DFT (PBEsol) predicts that Pb3Zn4S4 in P3m1 has a magnetization M of 0.00 μB/atom. r2SCAN meta-GGA predicts that InTlLi2 in F-43m has a magnetization M of 0.00 μB/atom.